formula & symmetry & system & functional & remark & result \\
\hline
ZrSn$_{2}$O$_{6}$ & P2$_{1}$/c & - & r²SCAN+rVV10 & - & density ρ 6.59 g/cm^3; formation energy ΔE$_{cp}$ relative to the most competing phases 24 meV/atom \\
(1 0 1) Sr$_{2}$ReO$_{4}$ surface & I4/m & - & DFT-r2SCAN & - & specific surface energy 0.77 J/m2 \\
Cu$_{6}$InP$_{3}$ & R3m & - & r²SCAN+rVV10 & - & cell volume per atom 14.8 A^3/atom \\
Y$_{3}$CuAs$_{2}$O$_{2}$ & P6$_{3}$mc & - & r²SCAN+rVV10 & - & density ρ 5.91 g/cm^3; formation energy ΔE$_{cp}$ relative to the most competing phases 63 meV/atom; atomisation energy per atom 5.96 eV per atom \\
InTaO & C2/m & - & DFT-r2SCAN & - & cell volume per atom 17.0 A^3/atom \\
MnGa3 & P42/mnm & - & DFT-r2SCAN & - & net magnetic moment μ 0.00 μ_B/atom \\
ErMnSi & Pnma & - & DFT-r2SCAN & 4f moments left out & net magnetic moment μ 0.00 μ_B/atom \\
Cs$_{2}$Zn$_{3}$Sn$_{2}$ & R$\bar{3}$m & - & DFT-r2SCAN & - & formation energy -0.08 eV per atom \\
CuAs$_{2}$O$_{6}$ & C2/m & start: HSE06 & DFT (HSE06) & - & HSE06 starting-point band gap for G0W0 3.66 eV \\
BaHfAg4 & Pmma & - & DFT-r2SCAN & - & cell volume per atom 23.7 A^3/atom \\
(1 1 0) MnFeCo$_{2}$Al$_{3}$ surface & I4mm & - & DFT-r2SCAN & - & E$_{vac}$ − E$_{F}$ 4.76 eV \\
CoRhBi$_{2}$ & Pmm2 & - & vdW-DF-cx & - & highest magnetic moment on any atom 1.18 Bohr magnetons; J$_{s}$ 0.00 T; magnitude of the spin polarization at the Fermi level 0.00 %; energy of the lowest non-ferromagnetic order relative to the ferromagnetic state -18 meV per magnetic atom \\
CuCrS$_{2}$ & P6$_{3}$mc & - & DFT-HSE06 & - & net magnetic moment μ 0.00 μ_B/atom \\
ScMnAl & P4/nmm & - & r²SCAN+rVV10 & - & formation energy -0.27 eV per atom \\
VMo2N4 & P21212 & - & DFT-r2SCAN & - & highest magnetic moment on any atom 0.70 Bohr magnetons; J$_{s}$ 0.00 T; energy of the lowest non-ferromagnetic order relative to the ferromagnetic state -71.5 meV per magnetic atom \\
TlInSe2 & I4/mcm & - & HSE06+D3 & - & formation energy -0.62 eV per atom \\